| Compound | Case | Theory | Remark | ΔG of the reactant complex vs. separated reactants (25 °C) [kJ mol⁻¹] | ΔG‡(TS1) vs. separated reactants (Ge–F formation + H transfer, 25 °C) [kJ mol⁻¹] | Gibbs free energy of the first intermediate (adduct) relative to the separated reactants at 25 °C [kJ mol⁻¹] | ΔG of TS2 vs. separated reactants (H transfer, 25 °C) [kJ mol⁻¹] | Gibbs free energy of the second intermediate (adduct) relative to the separated reactants at 25 °C [kJ mol⁻¹] | Gibbs free energy of TS3 (Ge-O bond cleavage) relative to the separated reactants at 25 °C [kJ mol⁻¹] |
|---|---|---|---|---|---|---|---|---|---|
| scission of the germanium–oxygen bond in Ge(OH)3-OSiH3 (a molecular model for the oxide of SiGe) by HF in water | no further explicit waters, etchant at 1 mol/L, associative path | DLPNO-CCSD(T)/CBS//B3LYP-D4 plus ωB97M-V/SMD solvation | this method missed its lab check | 9.0 | 84.3 | 1.3 | 89.0 | 18.5 | 15.7 |